DFT results

We ran GGA-PBE on hexagonal tungsten monocarbide and found that its cell parameter a is 2.924 Å, its unit-cell parameter c is 2.851 Å, its crystallographic density Dx is 15.41 g cm⁻³ and its mean nearest-neighbor separation is 2.209 Å. In the lab, it shows a = 2.9, c = 2.8 Å (hexagonal) and a density of 15.8 g/cm³ (297 K, approximate).